Computed values

compound, measured, method, remark, result
In0.3125Ga0.6875As0.375Sb0.625–In0.1875Al0.8125As0.25Sb0.75 heterointerface (substrate: InAs(001)), -, HSE06 + spin-orbit coupling, -, CBO (In0.1875Al0.8125As0.25Sb0.75 − In0.3125Ga0.6875As0.375Sb0.625) 0.834 eV; VBO (In0.3125Ga0.6875As0.375Sb0.625 − In0.1875Al0.8125As0.25Sb0.75) 0.319 eV; calculated energy gap of In0.3125Ga0.6875As0.375Sb0.625 0.308 eV; calculated energy gap of In0.1875Al0.8125As0.25Sb0.75 1.46 eV
GeSn (Sn content 12.5%)–Si0.1875Ge0.71875Sn0.09375 heterointerface (substrate: Ge0.9Sn0.1(001)), -, HSE06 + spin-orbit coupling, -, CBO (Si0.1875Ge0.71875Sn0.09375 − Ge0.875Sn0.125) 0.246 eV; VBO (Ge0.875Sn0.125 − Si0.1875Ge0.71875Sn0.09375) 0.148 eV; calculated energy gap of Ge0.875Sn0.125 0.280 eV; calculated energy gap of Si0.1875Ge0.71875Sn0.09375 0.675 eV
In0.1875Ga0.8125As0.0625Sb0.9375–GaSb heterointerface (substrate: GaSb(001)), -, HSE06 + spin-orbit coupling, -, CBO (GaSb − In0.1875Ga0.8125As0.0625Sb0.9375) 0.176 eV; VBO (In0.1875Ga0.8125As0.0625Sb0.9375 − GaSb) 0.0330 eV; calculated energy gap of In0.1875Ga0.8125As0.0625Sb0.9375 0.380 eV; calculated energy gap of GaSb 0.589 eV
ZnCdSe (Zn content 43.75%)–Zn0.375Mg0.625Se0.875Te0.125 heterointerface (substrate: InP(001)), -, HSE06 + spin-orbit coupling, -, CBO (Zn0.375Mg0.625Se0.875Te0.125 − Zn0.4375Cd0.5625Se) 0.752 eV; VBO (Zn0.4375Cd0.5625Se − Zn0.375Mg0.625Se0.875Te0.125) 0.138 eV; calculated energy gap of Zn0.4375Cd0.5625Se 1.68 eV; calculated energy gap of Zn0.375Mg0.625Se0.875Te0.125 2.57 eV
InGaAs (In content 31.25%)–InGaAs (In content 12.5%) heterointerface (substrate: GaAs(001)), -, HSE06 + spin-orbit coupling, -, CBO (In0.125Ga0.875As − In0.3125Ga0.6875As) 0.140 eV; VBO (In0.3125Ga0.6875As − In0.125Ga0.875As) 0.0709 eV; calculated energy gap of In0.3125Ga0.6875As 0.878 eV; calculated energy gap of In0.125Ga0.875As 1.09 eV
Ge–Si heterointerface (substrate: Si0.75Ge0.25(110)), "the interface of Ge with Si (amorphous): conduction band offset = 0.5 eV (Si's edge is the higher, film, a-Si/a-Ge, from optical gaps and measured zero valence offset); the interface of Si with Ge: valence band offset = 0.17 eV (Ge's edge is the higher, (100) face, pseudomorphic, strained Si on Ge substrate; derived using calculated deformation potentials, core-level photoemission)", HSE06 + spin-orbit coupling, -, CBO (Si − Ge) -0.338 eV; VBO (Ge − Si) 0.958 eV; calculated energy gap of Ge 0.432 eV; calculated energy gap of Si 1.05 eV
KNbO3–La0.5Bi0.5LuO3 heterointerface (substrate: PbSnO3(001)), -, a dielectric-dependent hybrid + spin-orbit coupling, this method failed a lab check: barrier for electrons, CBO (La0.5Bi0.5LuO3 − KNbO3) 1.78 eV
In0.25Ga0.75As0.6875Sb0.3125–Al0.5Ga0.5As0.375Sb0.625 heterointerface (substrate: InP(001)), -, HSE06 + spin-orbit coupling, -, CBO (Al0.5Ga0.5As0.375Sb0.625 − In0.25Ga0.75As0.6875Sb0.3125) 0.775 eV; VBO (In0.25Ga0.75As0.6875Sb0.3125 − Al0.5Ga0.5As0.375Sb0.625) 0.0182 eV; calculated energy gap of In0.25Ga0.75As0.6875Sb0.3125 0.550 eV; calculated energy gap of Al0.5Ga0.5As0.375Sb0.625 1.34 eV
GaAs–AlP heterointerface (substrate: GaAs(110)), -, HSE06 + spin-orbit coupling, -, CBO (AlP − GaAs) -0.179 eV; VBO (GaAs − AlP) 0.924 eV; calculated energy gap of GaAs 1.30 eV; calculated energy gap of AlP 2.05 eV
InGaAs (In content 31.25%)–AlAsP (P content 25%) heterointerface (substrate: In0.25Al0.75As(001)), -, HSE06 + spin-orbit coupling, -, CBO (AlAs0.75P0.25 − In0.3125Ga0.6875As) 0.380 eV; VBO (In0.3125Ga0.6875As − AlAs0.75P0.25) 0.557 eV; calculated energy gap of In0.3125Ga0.6875As 0.801 eV; calculated energy gap of AlAs0.75P0.25 1.74 eV
In0.5Al0.1875Ga0.3125As–InAsP (P content 37.5%) heterointerface (substrate: InP(001)), -, HSE06 + spin-orbit coupling, -, CBO (InAs0.625P0.375 − In0.5Al0.1875Ga0.3125As) -0.187 eV; VBO (In0.5Al0.1875Ga0.3125As − InAs0.625P0.375) -0.0467 eV; calculated energy gap of In0.5Al0.1875Ga0.3125As 0.931 eV; calculated energy gap of InAs0.625P0.375 0.697 eV
Ge–SiGe (Ge content 96.875%) heterointerface (substrate: Si0.1875Ge0.8125(001)), -, HSE06 + spin-orbit coupling, -, CBO (Si0.03125Ge0.96875 − Ge) 0.00132 eV; VBO (Ge − Si0.03125Ge0.96875) 0.0302 eV; calculated energy gap of Ge 0.710 eV; calculated energy gap of Si0.03125Ge0.96875 0.741 eV
InAs–AlSb heterointerface (substrate: In0.875Al0.125As(001)), "the interface of AlSb with InAs: conduction band offset = 1.35 eV (AlSb's edge is the higher, InAs Gamma minimum to AlSb X minima); the interface of InAs with AlSb: valence band offset = 0.11 eV (AlSb's edge is the higher, 300 K)", HSE06 + spin-orbit coupling, -, CBO (AlSb − InAs) 1.28 eV; VBO (InAs − AlSb) -0.252 eV; calculated energy gap of InAs 0.308 eV; calculated energy gap of AlSb 1.33 eV
InGaAs (In content 43.75%)–InAlAs (In content 31.25%) heterointerface (substrate: In0.375Ga0.625As(001)), -, HSE06 + spin-orbit coupling, -, CBO (In0.3125Al0.6875As − In0.4375Ga0.5625As) 0.768 eV; VBO (In0.4375Ga0.5625As − In0.3125Al0.6875As) 0.360 eV; calculated energy gap of In0.4375Ga0.5625As 0.723 eV; calculated energy gap of In0.3125Al0.6875As 1.85 eV
InGaAs (In content 43.75%)–In0.125Ga0.875As0.5Sb0.5 heterointerface (substrate: In0.5Al0.5As(001)), -, HSE06 + spin-orbit coupling, -, CBO (In0.125Ga0.875As0.5Sb0.5 − In0.4375Ga0.5625As) 0.424 eV; VBO (In0.4375Ga0.5625As − In0.125Ga0.875As0.5Sb0.5) -0.413 eV; calculated energy gap of In0.4375Ga0.5625As 0.645 eV; calculated energy gap of In0.125Ga0.875As0.5Sb0.5 0.655 eV
InGaSb (In content 18.75%)–In0.0625Al0.75Ga0.1875Sb heterointerface (substrate: GaSb(001)), -, HSE06 + spin-orbit coupling, -, CBO (In0.0625Al0.75Ga0.1875Sb − In0.1875Ga0.8125Sb) 0.520 eV; VBO (In0.1875Ga0.8125Sb − In0.0625Al0.75Ga0.1875Sb) 0.372 eV; calculated energy gap of In0.1875Ga0.8125Sb 0.425 eV; calculated energy gap of In0.0625Al0.75Ga0.1875Sb 1.32 eV
ZnCdSe (Zn content 6.25%)–Hg0.0625Cd0.0625Mg0.875Se heterointerface (substrate: Zn0.375Cd0.625Se(001)), -, HSE06 + spin-orbit coupling, -, CBO (Hg0.0625Cd0.0625Mg0.875Se − Zn0.0625Cd0.9375Se) 0.832 eV; VBO (Zn0.0625Cd0.9375Se − Hg0.0625Cd0.0625Mg0.875Se) 0.639 eV; calculated energy gap of Zn0.0625Cd0.9375Se 1.38 eV; calculated energy gap of Hg0.0625Cd0.0625Mg0.875Se 2.85 eV
In0.8125Ga0.1875As/In0.6875Al0.3125As0.75Sb0.25 on In0.75Al0.25As(001), -, HSE06 + spin-orbit coupling, -, CBO (In0.6875Al0.3125As0.75Sb0.25 − In0.8125Ga0.1875As) 0.440 eV; VBO (In0.8125Ga0.1875As − In0.6875Al0.3125As0.75Sb0.25) -0.165 eV; calculated energy gap of In0.8125Ga0.1875As 0.406 eV; calculated energy gap of In0.6875Al0.3125As0.75Sb0.25 0.681 eV
In0.8125Ga0.1875As/InP on InP(001), -, HSE06 + spin-orbit coupling, -, CBO (InP − In0.8125Ga0.1875As) 0.429 eV; VBO (In0.8125Ga0.1875As − InP) 0.534 eV; calculated energy gap of In0.8125Ga0.1875As 0.421 eV; calculated energy gap of InP 1.38 eV
In0.3125Ga0.6875As0.1875Sb0.8125/Al0.75Ga0.25As0.1875Sb0.8125 on GaSb(001), -, HSE06 + spin-orbit coupling, -, CBO (Al0.75Ga0.25As0.1875Sb0.8125 − In0.3125Ga0.6875As0.1875Sb0.8125) 0.690 eV; VBO (In0.3125Ga0.6875As0.1875Sb0.8125 − Al0.75Ga0.25As0.1875Sb0.8125) 0.367 eV; calculated energy gap of In0.3125Ga0.6875As0.1875Sb0.8125 0.292 eV; calculated energy gap of Al0.75Ga0.25As0.1875Sb0.8125 1.35 eV
β-(Al0.25Ga0.75)2O3–β-(Al0.75Ga0.25)2O3 heterointerface (substrate: β-(Al0.75Ga0.25)2O3(010)), -, a dielectric-dependent hybrid + spin-orbit coupling, -, CBO (β-(Al0.75Ga0.25)2O3 − β-(Al0.25Ga0.75)2O3) 1.09 eV; calculated energy gap of β-(Al0.25Ga0.75)2O3 5.74 eV; calculated energy gap of β-(Al0.75Ga0.25)2O3 7.06 eV
GaAsSb (Sb content 75%)–InAlAs (In content 12.5%) heterointerface (substrate: InP(001)), -, HSE06 + spin-orbit coupling, -, CBO (In0.125Al0.875As − GaAs0.25Sb0.75) 0.0460 eV; VBO (GaAs0.25Sb0.75 − In0.125Al0.875As) 0.999 eV; calculated energy gap of GaAs0.25Sb0.75 0.634 eV; calculated energy gap of In0.125Al0.875As 1.68 eV
β-Al0.25In0.5Ga1.25O3/β-Al0.75In0.25GaO3 on β-Al0.25In0.25Ga1.5O3(−201), -, a dielectric-dependent hybrid + spin-orbit coupling, -, CBO (β-Al0.75In0.25GaO3 − β-Al0.25In0.5Ga1.25O3) 0.478 eV; calculated energy gap of β-Al0.25In0.5Ga1.25O3 4.65 eV; calculated energy gap of β-Al0.75In0.25GaO3 5.39 eV
NaNbO3/NaSbO3 on NdGaO3(001), -, a dielectric-dependent hybrid + spin-orbit coupling, this method failed a lab check: barrier for electrons, CBO (NaSbO3 − NaNbO3) -0.606 eV
PbTiO3/SrSnO3 on AgNbO3(001), -, a dielectric-dependent hybrid + spin-orbit coupling, this method failed a lab check: barrier for electrons, CBO (SrSnO3 − PbTiO3) 0.370 eV
SiGe (Ge content 56.25%)–SiGe (Ge content 12.5%) heterointerface (substrate: Si0.875Ge0.125(001)), -, HSE06 + spin-orbit coupling, -, CBO (Si0.875Ge0.125 − Si0.4375Ge0.5625) -0.174 eV; VBO (Si0.4375Ge0.5625 − Si0.875Ge0.125) 0.451 eV; calculated energy gap of Si0.4375Ge0.5625 0.794 eV; calculated energy gap of Si0.875Ge0.125 1.07 eV
InGaSb (In content 25%)–InAlAs (In content 56.25%) heterointerface (substrate: GaSb(001)), -, HSE06 + spin-orbit coupling, -, CBO (In0.5625Al0.4375As − In0.25Ga0.75Sb) -0.274 eV; VBO (In0.25Ga0.75Sb − In0.5625Al0.4375As) 0.762 eV; calculated energy gap of In0.25Ga0.75Sb 0.400 eV; calculated energy gap of In0.5625Al0.4375As 0.887 eV
InGaAs (In content 56.25%)–In0.5Al0.0625Ga0.4375As0.5625Sb0.4375 heterointerface (substrate: InP(001)), -, HSE06 + spin-orbit coupling, -, CBO (In0.5Al0.0625Ga0.4375As0.5625Sb0.4375 − In0.5625Ga0.4375As) 0.325 eV; VBO (In0.5625Ga0.4375As − In0.5Al0.0625Ga0.4375As0.5625Sb0.4375) -0.473 eV; calculated energy gap of In0.5625Ga0.4375As 0.601 eV; calculated energy gap of In0.5Al0.0625Ga0.4375As0.5625Sb0.4375 0.453 eV
β-Al0.5In0.25Ga1.25O3–β-Al1.5In0.25Ga0.25O3 heterointerface (substrate: β-Al0.75Ga1.25O3(−201)), -, a dielectric-dependent hybrid + spin-orbit coupling, -, CBO (β-Al1.5In0.25Ga0.25O3 − β-Al0.5In0.25Ga1.25O3) 0.764 eV; calculated energy gap of β-Al0.5In0.25Ga1.25O3 5.25 eV; calculated energy gap of β-Al1.5In0.25Ga0.25O3 6.37 eV
In0.1875Ga0.8125As0.625Sb0.375–Al0.5625Ga0.4375As0.375Sb0.625 heterointerface (substrate: InP(001)), -, HSE06 + spin-orbit coupling, -, CBO (Al0.5625Ga0.4375As0.375Sb0.625 − In0.1875Ga0.8125As0.625Sb0.375) 0.735 eV; VBO (In0.1875Ga0.8125As0.625Sb0.375 − Al0.5625Ga0.4375As0.375Sb0.625) 0.0824 eV; calculated energy gap of In0.1875Ga0.8125As0.625Sb0.375 0.552 eV; calculated energy gap of Al0.5625Ga0.4375As0.375Sb0.625 1.37 eV
Zn0.4375Cd0.5625Se/Hg0.5625Zn0.4375Se on InP(001), -, HSE06 + spin-orbit coupling, -, CBO (Hg0.5625Zn0.4375Se − Zn0.4375Cd0.5625Se) -0.670 eV; VBO (Zn0.4375Cd0.5625Se − Hg0.5625Zn0.4375Se) -0.324 eV; calculated energy gap of Zn0.4375Cd0.5625Se 1.68 eV; calculated energy gap of Hg0.5625Zn0.4375Se 0.690 eV
HgMgS (Hg content 18.75%)–MgSSe (Se content 62.5%) heterointerface (substrate: Zn0.625Cd0.375Se(001)), -, HSE06 + spin-orbit coupling, -, CBO (MgS0.375Se0.625 − Hg0.1875Mg0.8125S) 0.692 eV; VBO (Hg0.1875Mg0.8125S − MgS0.375Se0.625) -0.0473 eV; calculated energy gap of Hg0.1875Mg0.8125S 3.10 eV; calculated energy gap of MgS0.375Se0.625 3.74 eV